Simulation summary

According to DFT (r2SCAN), Y4Ni3Bi8 [P-4m2] has a unit-cell parameter a of 4.507 Å and a unit-cell parameter c of 18.81 Å.

At the DFT-LDA level, the Ag<sub>2</sub>Sn (100) surface [I4/mmm] (9.1 Å film) (remark: doubtful: it includes the strain energy of another functional's geometry) shows a surface energy of 0.86 J m⁻².

At the DFT (r2SCAN) level, an iodine-on-selenium substitution (site 1 of 2) in Pb<sub>4</sub>SSe<sub>3</sub> [Cmmm] (1 in 12) (remark: doubtful) shows a substitutional energy of 0.85 eV.

At the DFT (PBEsol) level, Ba<sub>4</sub>SbAsH<sub>2</sub> [Imma] shows a calculated band gap of 0.56 eV.

At the WC level, V<sub>3</sub>Ru<sub>4</sub>Zn [R-3m] (remark: doubtful: it includes the strain energy of another functional's geometry) shows an enthalpy of formation of -0.32 eV/atom.

At the DFT-LDA level, a neutral C interstitial in Ti3Al2 [R-3m] (35-atom cell, Ti-rich) (remark: doubtful: it includes the strain energy of another functional's geometry) shows an energy of formation of -0.62 eV.

According to DFT (r2SCAN), a lead-on-indium substitution in AgCd<sub>2</sub>InS<sub>4</sub> [I-42m] (1 in 5) has a substitutional energy of 1.65 eV.

At the DFT (r2SCAN) level, Pu<sub>2</sub>ZnGa<sub>3</sub> [R-3m] shows a volume of 19.3 A^3/atom.

According to DFT (r2SCAN), a neutral vacancy on the germanium sublattice (site 1 of 2) in BaIr<sub>4</sub>Ge<sub>6</sub> [I-42m] (33-atom cell) has an average outward displacement of the defect's nearest neighbors of 0.179 Å and a maximum host-atom displacement of 0.265 Å.

At the DFT-LDA level, an antimony-on-tellurium substitution in MoSTe [P-6m2] (1 in 8) shows a calculated energy of the lowest unoccupied state relative to the highest occupied state of 0.000 eV.

According to r2SCAN+SOC, CaHfS3 [Pnma] (remark: doubtful: it includes the strain energy of another functional's geometry) has an enthalpy of formation of -2.06 eV/atom.

According to SevenNet-l3i5 (machine-learned potential), Ba<sub>2</sub>CaNi<sub>3</sub>Sn<sub>3</sub>Ge<sub>6</sub> [Fmm2] has a polycrystalline shear wave velocity of 1.720 km s⁻¹ and a Θ<sub>D</sub> (elastic) of 205.9 K.

At the DFT (r2SCAN) level, a neutral Cu vacancy in CuAsSe [Pnma] (24-atom cell, from the pure elements) shows an energy of formation of 0.32 eV.

At the DFT (r2SCAN) level, YPtAu<sub>2</sub> [I-4m2] shows a unit-cell parameter a of 4.153 Å and a unit-cell parameter c of 8.668 Å.

At the DFT (r2SCAN) level, Si substituting for Al in UAl3 [Pm-3m] (1 in 24) (remark: not the ground state) shows an average DOS within approximately ±0.4 eV of the Fermi level of 0.721 states/eV per atom, a near-E<sub>F</sub> spin polarization of 39.06 % and a largest atomic spin magnetic moment of 2.250 Bohr magnetons.

According to hybrid DFT (HSE06), the Ga<sub>6</sub>PAs<sub>5</sub> (100) surface [C2] (11.9 Å film) has a calculated band gap of 1.56 eV.